Task: estimate the HSE06-D3//r2SCAN+rVV10 result for CO on GaN(10-10) with every top Ga capped by one NH2 and every top N capped by one H (molecularly adsorbed at 1.01 per nm²) (remark: not checked against measurements; at best metastable, as a reacted form is lower in r2SCAN+rVV10).
Answer: E_slab+ads − E_slab − E_ads,free -0.20 eV

Task: estimate the RPBE//rev-vdW-DF2 result for NbF5 adsorbed on a silicon-terminated NbSi2(10-12) slab precovered with 9.8 hydrogen atoms per nm² (simulation cell of 1.53 nm² in the surface plane) (remark: the same calculation in rev-vdW-DF2 missed its lab check on clean surfaces; it may split as it lands).
Answer: chemisorption or physisorption energy (negative if bound) 0.03 eV

Q: What does rev-vdW-DF2 give for (1,3-cyclohexadiene)(methylcyclopentadienyl)iridium adsorbed on bare Ir(111) (coverage 0.98 per nm², intact) (remark: the same calculation in r2SCAN+rVV10 missed its lab check; partly dissociated, with a bond stretched by over 18%)?
A: The E_slab+ads − E_slab − E_ads,free is -3.04 eV.

Q: What does HSE06-D3//r2SCAN+rVV10 give for GaMe3 adsorbed on hydroxylated α-Al2O3(1-102), with 4.1 terminal OH and 4.1 bridging OH per nm² (molecularly adsorbed at 0.82 per nm²) (remark: not checked against measurements)?
A: The E_slab+ads − E_slab − E_ads,free is -1.38 eV.

Q: What does r2SCAN+rVV10//rev-vdW-DF2 give for HCOOH on the (0001) face of ruthenium precovered by 1,3-cyclohexadiene at 1.9 per nm² (1.59 nm² cell, chd: 1,3-cyclohexadiene) (remark: the same calculation in rev-vdW-DF2 missed its lab check on clean surfaces)?
A: The chemisorption or physisorption energy (negative if bound) is -0.80 eV.

Task: estimate the RPBE-D3//r2SCAN+rVV10 result for Zr(NEtMe)4 adsorbed on bare rutile TiO2(110) (molecularly adsorbed at 0.65 per nm²) (remark: not checked against measurements; partly dissociated, with a bond stretched by over 18%; depends on the slab's thickness; at best metastable, as a reacted form is lower in r2SCAN+rVV10; a bond of the surface opens).
Answer: E_slab+ads − E_slab − E_ads,free -1.75 eV

Q: What does HSE06-D3//r2SCAN+rVV10 give for EtSH adsorbed on 4H-SiC(000-1), with one H on each top C atom (molecularly adsorbed at 1.02 per nm²) (remark: not checked against measurements)?
A: The E_slab+ads − E_slab − E_ads,free is -0.40 eV.

Task: estimate the RPBE//rev-vdW-DF2 result for CH3CH2I on Rh(111) with 9.9 preadsorbed CO per nm² (simulation cell of 1.01 nm² in the surface plane) (remark: the same calculation in rev-vdW-DF2 missed its lab check on clean surfaces).
Answer: chemisorption or physisorption energy (negative if bound) 0.79 eV and ΔΔE_ads vs. clean surface (positive = weaker binding) 1.11 eV

Q: What does optB88-vdW//rev-vdW-DF2 give for atomic Cl adsorbed on Si-terminated IrSi(011) (axes b < a < c) precovered with 12.7 F per nm² (1.57 nm² cell) (remark: the same calculation in rev-vdW-DF2 missed its lab check on clean surfaces; the surface itself rearranges; the layer rearranges into a lower form than its reference; an adsorbed state may be short-lived; the search may have missed a lower arrangement of the layer; may include a further rebuilding of the surface; the layer is metastable)?
A: The chemisorption or physisorption energy (negative if bound) is -1.88 eV and the ΔΔE_ads vs. clean surface (positive = weaker binding) is 1.72 eV.

Task: estimate the rev-vdW-DF2//r2SCAN+rVV10 result for CoCp(CO)2 adsorbed on fluorinated rutile SnO2(110), with 4.7 terminal F and 4.7 bridging F per nm² (molecularly adsorbed at 0.78 per nm²) (remark: not checked against measurements; the gap nearly closes, so it's sensitive to the cell and method; depends on the slab's thickness).
Answer: E_slab+ads − E_slab − E_ads,free -1.55 eV

Task: estimate the rev-vdW-DF2//r2SCAN+rVV10 result for RuCp2 adsorbed on Ge(111), with one Cl on each top Ge atom (molecularly adsorbed at 0.80 per nm²) (remark: not checked against measurements; the gap nearly closes, so it's sensitive to the cell and method).
Answer: E_slab+ads − E_slab − E_ads,free -0.45 eV

Q: What does r2SCAN+rVV10 give for ZrCp(NMe2)3 adsorbed on amorphous HfO2 with 6.7 F per nm² (molecularly adsorbed at 0.84 per nm²) (remark: not checked against measurements; one small patch, and a learned potential made the glass; the surface is metastable, as it has a lower form)?
A: The E_slab+ads − E_slab − E_ads,free is -2.56 eV.

Task: estimate the r2SCAN+rVV10//rev-vdW-DF2 result for Al(CH3)3 adsorbed on the mixed aluminum/cobalt-terminated (110) face of CoAl already covered with 3.3 PF3 species per square nanometer (simulation cell of 0.91 nm² in the surface plane) (remark: the same calculation in rev-vdW-DF2 missed its lab check on clean surfaces; it may split as it lands; the slab's lower magnetic state isn't used).
Answer: chemisorption or physisorption energy (negative if bound) -1.31 eV

Task: estimate the r2SCAN+rVV10//rev-vdW-DF2 result for SiH3CH3 adsorbed on a silicon-terminated NiSi2(111) slab precovered with 9.5 chlorine atoms per nm² (simulation cell of 1.15 nm² in the surface plane) (remark: the same calculation in rev-vdW-DF2 missed its lab check on clean surfaces; the surface itself rearranges).
Answer: chemisorption or physisorption energy (negative if bound) -0.24 eV and ΔΔE_ads vs. clean surface (positive = weaker binding) 0.04 eV

Q: What does r2SCAN+rVV10 give for CF3/m-ZrO2(-111) (clean surface) (molecularly adsorbed at 0.75 per nm²) (remark: not checked against measurements; at best metastable, as a reacted form is lower in r2SCAN+rVV10)?
A: The E_slab+ads − E_slab − E_ads,free is -1.57 eV.

Task: estimate the optB88-vdW//rev-vdW-DF2 result for SiH3Cl adsorbed on Si-terminated tetragonal MoSi2(112) precovered with 16.9 F per nm² (1.24 nm² cell) (remark: the same calculation in rev-vdW-DF2 missed its lab check on clean surfaces; the surface itself rearranges; the layer has a lower arrangement that the search missed; may include a further rebuilding of the surface).
Answer: chemisorption or physisorption energy (negative if bound) -0.44 eV and ΔΔE_ads vs. clean surface (positive = weaker binding) -0.04 eV

Task: estimate the HSE06-D3//r2SCAN+rVV10 result for pyridine/clean NiO(100) (molecularly adsorbed at 0.73 per nm²) (remark: not checked against measurements; no Hubbard U).
Answer: E_slab+ads − E_slab − E_ads,free -1.15 eV

Task: estimate the ωB97M-V//r2SCAN+rVV10 result for H-capped diamond(111) (one H on every first-layer C) with adsorbed BCl3 (molecularly adsorbed at 1.14 per nm²) (remark: not checked against measurements).
Answer: E_slab+ads − E_slab − E_ads,free -0.40 eV

Task: estimate the rev-vdW-DF2 result for HI adsorbed on an aluminum-terminated Al3Ta(110) slab precovered with 6.5 iodine atoms per nm² (simulation cell of 1.4 nm² in the surface plane) (remark: this method missed its lab check on clean surfaces; the layer has a lower arrangement that the search missed).
Answer: chemisorption or physisorption energy (negative if bound) -0.28 eV

Task: estimate the ωB97M-V//r2SCAN+rVV10 result for acetic acid adsorbed on AlN(10-10), with one NH2 on each top Al and one H on each top N (molecularly adsorbed at 1.08 per nm²) (remark: not checked against measurements; at best metastable, as a reacted form is lower in r2SCAN+rVV10).
Answer: E_slab+ads − E_slab − E_ads,free -0.60 eV

Q: What does RPBE//rev-vdW-DF2 give for MoBr4 adsorbed on Mo(110) precovered with 10.7 Si per nm² (1.12 nm² cell) (remark: the same calculation in rev-vdW-DF2 missed its lab check on clean surfaces)?
A: The chemisorption or physisorption energy (negative if bound) is -0.91 eV.

Q: What does RPBE//rev-vdW-DF2 give for Hacac adsorbed on Al/Cu-terminated θ-CuAl2(101) (Hacac: acetylacetone (enol)) (remark: the same calculation in rev-vdW-DF2 missed its lab check)?
A: The chemisorption or physisorption energy (negative if bound) is 0.23 eV and the ΔEf (vs. CH4(g), H2O(g), H2(g)) is 6.35 eV.

Task: estimate the rev-vdW-DF2 result for H2 adsorbed on the bare (111) facet of Pd (molecularly adsorbed at 0.95 per nm²) (remark: the same calculation in r2SCAN+rVV10 missed its lab check; at best metastable, as a reacted form is lower in r2SCAN+rVV10).
Answer: E_slab+ads − E_slab − E_ads,free -0.25 eV

Q: What does optB88-vdW//rev-vdW-DF2 give for SiH3Cl adsorbed on the silicon-terminated (112) face of tetragonal WSi2 already carrying 14.5 silicon adatoms per square nanometer (simulation cell of 1.24 nm² in the surface plane) (remark: the same calculation in rev-vdW-DF2 missed its lab check on clean surfaces; the surface itself rearranges; the layer rearranges into a lower form than its reference; an adsorbed state may be short-lived; the search may have missed a lower arrangement of the layer)?
A: The chemisorption or physisorption energy (negative if bound) is -0.64 eV and the ΔΔE_ads vs. clean surface (positive = weaker binding) is -0.25 eV.